{"formula": "silicon-doped zinc blende AlN, 6.25% of cation sites, with vacancy compensation on 2.08% of cation sites", "case": "stress-free, one quasi-random Al44Si3N48 cell", "xc": "LDA", "remark": "not checked against measurements", "relative energy with respect to the wurtzite phase [meV per formula unit]": 48.7}
{"formula": "cation-anion co-doped bulk AlN in the graphite-like hexagonal phase (sheets held planar, Be replacing 2.08% of cations and O replacing 2.08% of anions)", "case": "stress-free, one quasi-random Al47BeN47O cell", "xc": "LDA", "remark": "not checked against measurements", "relative energy with respect to the wurtzite phase [meV per formula unit]": 183.5}
{"formula": "Be-doped zincblende Al₀.₇₅Sc₀.₂₅N (18.8% cation substitution) with charge-compensating vacancies on 6.25% of the N sites", "case": "stress-free, one quasi-random Al27Sc12Be9N45 cell", "xc": "r2SCAN+rVV10", "remark": "not checked against measurements", "relative energy with respect to the wurtzite phase [meV per formula unit]": 79.8}
{"formula": "Al₀.₈₃Sc₀.₁₇N, layered hexagonal, buckling suppressed by constraint, La dopant on 16.7% of cation sites", "case": "stress-free, one quasi-random Al32Sc8La8N48 cell", "xc": "LDA", "remark": "not checked against measurements", "relative energy with respect to the wurtzite phase [meV per formula unit]": 173.2}
{"formula": "rock salt Al0.83Sc0.17N with Y on 12.5% of the cation sites", "case": "stress-free, one quasi-random Al34Sc8Y6N48 cell", "xc": "HSE06 on r2SCAN+rVV10 geometries", "remark": "the same calculation in r2SCAN+rVV10 missed its lab check", "relative energy with respect to the wurtzite phase [meV per formula unit]": 230.2}
{"formula": "rock salt Zn0.67Mg0.33O with uncompensated vacancies on 6.25% of the O sites", "case": "stress-free, one quasi-random Zn32Mg16O45 cell", "xc": "LDA", "remark": "the same calculation in r2SCAN+rVV10 missed its lab check", "relative energy with respect to the wurtzite phase [meV per formula unit]": 79.7}
{"formula": "sphalerite-structure AlN:Lu (41.7 at.% of cations)", "case": "stress-free, one quasi-random Al28Lu20N48 cell", "xc": "HSE06 on r2SCAN+rVV10 geometries", "remark": "not checked against measurements", "relative energy with respect to the wurtzite phase [meV per formula unit]": 107.8}
{"formula": "Mg/Sn co-substituted AlN in the layered hexagonal phase, kept flat, with cation-site fractions of 12.5% and 12.5%, respectively", "case": "stress-free, one quasi-random Al36Mg6Sn6N48 cell", "xc": "r2SCAN+rVV10", "remark": "not checked against measurements", "relative energy with respect to the wurtzite phase [meV per formula unit]": 213.9}
{"formula": "Zn/Ti co-substituted GaN in the layered hexagonal phase, kept flat, with cation-site fractions of 8.33% and 8.33%, respectively", "case": "stress-free, one quasi-random Ga40Zn4Ti4N48 cell", "xc": "HSE06 on r2SCAN+rVV10 geometries", "remark": "not checked against measurements", "relative energy with respect to the wurtzite phase [meV per formula unit]": 377.1}
{"formula": "h-BN-like Al₀.₇₅Sc₀.₂₅N with 6.25% Ge and 2.08% compensating vacancies on the cation sublattice, constrained to be planar", "case": "stress-free, one quasi-random Al32Sc12Ge3N48 cell", "xc": "r2SCAN", "remark": "not checked against measurements", "relative energy with respect to the wurtzite phase [meV per formula unit]": 147.9}
{"formula": "cubic zinc-blende ZnO with 16.7% of the cations substituted by Na and 16.7% by Al", "case": "stress-free, one quasi-random Zn32Na8Al8O48 cell", "xc": "r2SCAN", "remark": "not checked against measurements", "relative energy with respect to the wurtzite phase [meV per formula unit]": 3.1}
{"formula": "cubic zinc-blende GaN with 25% of the cations substituted by Sr and 25% by Sn", "case": "stress-free, one quasi-random Ga24Sr12Sn12N48 cell", "xc": "PBEsol", "remark": "not checked against measurements; a structure has almost no gap, so the k-mesh may be too coarse", "relative energy with respect to the wurtzite phase [meV per formula unit]": 64.5}
{"formula": "Be/Si co-substituted AlN in the layered hexagonal phase, kept flat, with cation-site fractions of 12.5% and 12.5%, respectively", "case": "stress-free, one quasi-random Al36Be6Si6N48 cell", "xc": "r2SCAN", "remark": "not checked against measurements", "relative energy with respect to the wurtzite phase [meV per formula unit]": 279.0}
{"formula": "AlN, layered hexagonal, buckling suppressed by constraint, La dopant on 8.33% of cation sites", "case": "stress-free, one quasi-random Al44La4N48 cell", "xc": "LDA", "remark": "not checked against measurements", "relative energy with respect to the wurtzite phase [meV per formula unit]": 229.8}
{"formula": "cubic zinc-blende GaN with 25% of the cations substituted by Zn and 25% by Zr", "case": "stress-free, one quasi-random Ga24Zn12Zr12N48 cell", "xc": "r2SCAN+rVV10", "remark": "not checked against measurements", "relative energy with respect to the wurtzite phase [meV per formula unit]": 39.9}
{"formula": "sphalerite-structure Ga₀.₇₅Sc₀.₂₅N:Gd (8.33 at.% of cations)", "case": "stress-free, one quasi-random Ga32Sc12Gd4N48 cell", "xc": "PBEsol", "remark": "not checked against measurements", "relative energy with respect to the wurtzite phase [meV per formula unit]": 61.8}